{"formula": "CdMgN4Ti2", "sg": "Pc", "xc": "optB88-vdW", "remark": "doubtful: it includes the strain energy of another functional's geometry", "E_f [eV per atom]": -1.43}
{"formula": "As4CaMg5 (11-20) surface", "sg": "P-3m1", "case": "8.6-Å-thick slab", "xc": "r2SCAN+D4", "surface energy per unit area [J m⁻²]": 0.95}
{"formula": "Cd4ZnS4Te", "sg": "R3m", "case": "(11-20) surface, 8.3 Å film", "xc": "TM", "remark": "doubtful: it includes the strain energy of another functional's geometry", "surface energy per unit area [J m⁻²]": 0.31}
{"formula": "KRb2SnPbCl8", "sg": "P-1", "xc": "r²SCAN", "D_calc [g/cc]": 2.537, "avg. NN distance rNN [Å]": 2.808, "a-axis length [Å]": 8.497, "cell length b [Å]": 8.983, "lattice constant c [Å]": 9.265, "mean interatomic distance between lead and its 6 nearest neighbouring atoms [Å]": 2.924}